Simulation summary

formula & method & remark & log10 of the rate constant for desorption in s⁻¹ at 200 °C & log10 of the rate constant for desorption in s⁻¹ at 300 °C & log10 of the rate constant for desorption in s⁻¹ at 400 °C \\
\hline
CoF₂/Co(0001) adsorption system & detailed balance with unit sticking on rev-vdW-DF2 & this method missed its lab check on binding energies & -12.0 & -7.0 & -3.5 \\
adsorbed CH₂CCH₂ on Al-terminated θ-CuAl₂(001) & detailed balance with unit sticking on rev-vdW-DF2 & this method missed its lab check on binding energies & -4.4 & -0.6 & 2.1 \\
CH₃C(CH₃)O(ads) on Ti₅Si₃(0001) with Si/Ti termination & detailed balance with unit sticking on RPBE//rev-vdW-DF2 & the same calculation in rev-vdW-DF2 missed its lab check on binding energies; its magnetic state may differ from rev-vdW-DF2's; the program warned about an electronic state & 2.8 & 5.4 & 7.3 \\
SiH₃F adsorbed on Ru/Si-terminated CsCl-type RuSi(110) & detailed balance with unit sticking on r²SCAN+rVV10//rev-vdW-DF2 & the same calculation in rev-vdW-DF2 missed its lab check on binding energies; some starts fell apart, so it may be short-lived & -3.6 & -0.1 & 2.3 \\